clean adatom-covered Si(111)-(2×2) surface, reaction SnH4(g) → SnH3* + H* (dissociative adsorption; SnH3 goes to the Si adatom and H to the Si rest atom) at an adatom and the nearest rest atom (bare Si and bare Si), 1.54 nm² slab cell | rev-vdW-DF2//r2SCAN+rVV10 (remark: not checked against measurements) | precursor-state adsorption energy before reaction (negative = bound): -0.29 eV | E(product, best site found) − E(separated reactants): -2.03 eV
α-cristobalite SiO2(101) with 4.9 single silanols per nm², etch step (*NH)2(*O)SiF + H2O(g) → (*NH)(*O)SiF(OH) + *NH2 (H2O breaking the Si-N back bond; NH in place of two of the site's O neighbours), 1.63 nm² cell | HSE06-D3(BJ)//r2SCAN+rVV10 (remark: not checked against measurements) | adsorption energy of the unreacted molecule (negative = exothermic): -0.64 eV | energy of reaction, separated reactants to product: -0.01 eV